Computed values

Q: What does DFT-r2SCAN give for an O atom (of a hydroxyl; neighbours In at 2.19 Å (which has 6 O), In at 2.27 Å (5 O); H at 0.981 Å; 0.98 Å from the defect) at interstitial H (charge -1; as a hydroxyl; nearest metals Ga at 2.4 Å, In at 2.5 Å, In at 2.7 Å, In at 2.9 Å and In at 3.1 Å) in amorphous InGaZnO4 (remark: not checked against measurements; a learned potential made the glass; metals trap two of the electrons, and in HSE06 such forms are almost never as stable as charge +1; includes a lasting rearrangement of the glass; without the cell's charged background, about 0.2 eV higher per unit of positive charge; with the core hole its sign may differ)?
A: The ΔE_B(O 1s, initial state) with respect to the pristine-film O average is 0.65 eV and the initial-state contribution to the O 1s binding energy shift, referenced to the same atom with no defect present is 0.85 eV.